| crystal | symmetry | theory | energy of mixing from LiCl and AgCl in the Fm-3m structure [meV/atom] |
|---|---|---|---|
| LiAgCl2 | P4/mmm | PW91 | 31.25 |